First-principles data

With r²SCAN+rVV10, we obtain for Zr(NMe2)4 adsorbed on bare GaAs(110) (coverage 0.74 per nm², intact) a shortest Zr-As bond length between adsorbate and surface of 2.88 Å, a shortest N-Ga bond length between adsorbate and surface of 2.07 Å, a largest change in Zr-N bond length on adsorption of 0.198 Å, a largest change in C-N bond length on adsorption of 0.026 Å and a largest change in C-H bond length on adsorption of 0.010 Å.